First-principles data

## Mg₂NiZn₃ [R3̄m]
PET-OMat-S (machine-learned potential) results
B0: 79 GPa

## LaIr5Al2 [I4/mmm]
DFT-PBEsol results
B0: 217 GPa

## Ba₂O₆RhTa [Fm3̄m]
DFT-HSE06 results
B0: 182 GPa

## Al₂PtSr [R3̄m]
PET-OMat-S (machine-learned potential) results
B0: 59 GPa

## BaCa2SeO6 [R-3]
PBE0 results
B0: 104 GPa

## CuSb2 [Pnnm]
PET-OMAD-S (machine-learned potential) results
B0: 78 GPa

## CGaMg₃ [Pm3̄m]
DFT-PBEsol results
B0: 67 GPa

## Al₃AsS₃Sc [Immm]
PET-OMAD-S (machine-learned potential) results
B0: 69 GPa

## AlZr₅ [Cmmm]
EAM (force field) results
B0: 87 GPa

## OsRe [Pmma]
DFT-r2SCAN results
B0: 420 GPa

## CaEuGe₆PdPt [Amm2]
DFT-PBEsol results
B0: 91 GPa

## AgSeO3 [P-1]
rVV10 results
B0: 30 GPa

## GeZr₂ [I4/mcm]
PET-MAD-S 1.6 (machine-learned potential) results
B0: 113 GPa

## Al₅Rh₃ [P4mm]
DFT-PBEsol results
B0: 128 GPa

## Ti2Ru3RhAl2 [P4/mmm]
DFT-PBEsol results
B0: 225 GPa

## Al₄Ru₂Sc₃Ti₃ [I4/mmm]
DFT-PBEsol results
B0: 120 GPa